Calculated properties

crystal & symmetry & theory & result \\
\hline
Na2Sr2MnTe4 & P42/mmc & r2SCAN & magnetic moment 0.00 μB/atom \\
KAtF₄ & No. 140 & PBE0 & formation energy -2.06 eV/atom \\
AgBSeS & No. 24 & r²SCANh & calculated band gap 2.74 eV \\
Sn₃InCs₅ & No. 11 & r2SCAN & volume 51.3 Å³/atom \\